DFT results

Formula  Symmetry  Functional  Result
AlFe₂Hf₂  Immm  r²SCAN  ρλ along the worst axis 38.9 ×10⁻¹⁶ Ω m²
AgSbSiO₅  Pnna  r²SCAN  Si 3p PDOS per atom integrated over occupied states 0.9; VBM-referenced center of mass of the occupied Si 3p partial DOS -4.76 eV; O 2p PDOS per atom integrated over occupied states 5.1; VBM-referenced center of mass of the occupied O 2p partial DOS -3.13 eV
NpSe₂BrCl  P1̄  r2SCAN+rVV10  mean atomic volume 29.9 Å³/atom
Mg₅La₂Ca  I4/mmm  r²SCAN  electronic density of states at the Fermi level N(E_F) 0.77 per eV per atom